We ran DFT-LDA on a sheet of ZrSn2S3Se3 (remark: doubtful) and found that its ionization potential (IP) is 6.42 eV.
We ran DFT (PBEsol) on a two-dimensional crystal of In4TeSeS2 (remark: doubtful) and found that its ionization potential (IP) is 5.84 eV.
We ran PBE+D3(BJ) on a two-dimensional crystal of Bi2S3 (cell parameters taken from Bi2Se3) and found that its ionization potential (IP) is 6.50 eV.
When a two-dimensional crystal of MgMnBr4 is calculated with DFT-LDA, the ionization potential (IP) is 5.86 eV.
When a two-dimensional crystal of Zr2S3Se is calculated with DFT (PBEsol), the ionization potential (IP) is 6.02 eV.
When a two-dimensional crystal of GeSe is calculated with DFT-LDA (remark: doubtful), the ionization potential (IP) is 6.10 eV.
When a sheet of Pt2SSe3 (+1% biaxial strain in its plane) is calculated with DFT (PBEsol) (remark: doubtful), the ionization potential (IP) is 5.63 eV.
We ran HSE06@PBE on a two-dimensional crystal of As2Sb2STe5 (remark: doubtful) and found that its ionization potential (IP) is 5.33 eV.
We ran DFT-LDA on a sheet of TiSn2S6 (+1.5% biaxial strain in its plane) and found that its ionization potential (IP) is 6.59 eV.
When a sheet of HfZrSe4 (+1.5% uniaxial strain along a shortest lattice vector) is calculated with HSE06 hybrid DFT, the ionization potential (IP) is 5.97 eV.
When a two-dimensional crystal of LiBiCl4 is calculated with RPBE, the ionization potential (IP) is 7.67 eV.
We ran DFT (PBEsol) on a sheet of WSeTe (remark: doubtful) and found that its ionization potential (IP) is 5.34 eV.
When a sheet of MoTe2 is calculated with HSE06 hybrid DFT, the ionization potential (IP) is 5.22 eV.
When a two-dimensional crystal of BiGaS3 is calculated with DFT (PBEsol), the ionization potential (IP) is 6.03 eV.
When a sheet of SnZnSSe (-1% uniaxial strain in its plane, at right angles to a shortest lattice vector) is calculated with PW91 (remark: doubtful), the ionization potential (IP) is 4.94 eV.
When a two-dimensional crystal of Sn3SO6 (cell parameters taken from Pb3SO6) is calculated with PBE0@PBE, the ionization potential (IP) is 6.74 eV.